Computed values

formula & system & functional & remark & shift in adsorption energy vs. the clean surface (positive if weaker) [eV] \\
\hline
CH$_{2}$OH on (CH$_{3}$)$_{3}$CN/Mo(321) at a precoverage of 3.0 (CH$_{3}$)$_{3}$CN/nm² & simulation cell of 1.67 nm² in the surface plane & rev-vdW-DF2 & this method missed its lab check on clean surfaces; the layer has a lower arrangement that the search missed; the search may have missed a lower arrangement of the layer; the clean surface's cell may differ in width & 0.07 \\